Calculated properties

Crystal; Symmetry; Functional; Stabilisation energy of spiral magnetic order with respect to the lowest-energy collinear order [meV per magnetic atom]; Spin-spiral twist rate q [° per nm]; Spin-spiral period [Å]
Mg₂InRuO₆; R3; r2SCAN; 1.6; 245; 15